[ωB97M(2) with measured sublimation enthalpies] the reaction Mo(CH2CHCH2)Cp(CO)2(g) + 9 O2(g) → Mo(s) + 10 CO2(g) + 5 H2(g) (remark: the same calculation in ωB97M-V missed its lab check): enthalpy change of the reaction at 298 K = -38.36 eV